Computed values

DFT-PBEsol gives FeCo2Ni2 (R-3m) a net magnetic moment of 1.39 μB/atom.

DFT-PBEsol gives KTmS2 (R-3m) a net magnetic moment of 0.50 μB/atom.